Simulation summary

Formula, Case, Method, Remark, Result
pristine (0001) facet of β-phase Si₃N₄, "surface N atom (bonded to 2 Si, and to Si of the adsorbate; 0.2 Å below the adsorbate-free surface's top heavy atom) beside reacted SiH4 (split into SiH3 (on N and Si) and H (on Si)), θ = 0.67 nm⁻²", HSE06 ΔSCF on r²SCAN+rVV10 geometries, "its lab check passed, but had no case like this; the surface is metastable, as it has a lower form; other products may be lower", N 1s XPS binding energy referred to the vacuum level of the surface before adsorption and calibrated to a single measured peak 403.62 eV; N 1s chemical shift referenced to the substrate's own N 1s line 0.96 eV
"dried amorphous SiO₂ substrate with exposed, strained silicon sites and 1.4 × 10¹⁴ free OH groups per cm²", "N atom (in C2H6N; bonded to 2 C, and to Si of the surface) of reacted SiH(NMe2)3 (split into C4H13N2Si (on O) and C2H6N (on Si)), θ = 0.69 nm⁻²", r²SCAN ΔSCF on r²SCAN+rVV10 geometries, "its lab check passed, but had no case like this; one small patch, and a learned potential made the glass; the surface is metastable, as it has a lower form; other products may be lower", N 1s XPS binding energy referred to the vacuum level of the surface before adsorption and calibrated to a single measured peak 404.48 eV